| crystal | case | functional | remark | change in E_ads with respect to the pristine surface (positive = less strongly bound) [eV] |
|---|---|---|---|---|
| Ru(dmpd) adsorbed on Ru(10-15) precovered with 13.3 O per nm² | 1.35 nm² cell, dmpd: 2,4-dimethylpentadienyl | RPBE//rev-vdW-DF2 | the same calculation in rev-vdW-DF2 missed its lab check on clean surfaces; the search may have missed a lower arrangement of the layer; it binds differently on the clean surface | 1.73 |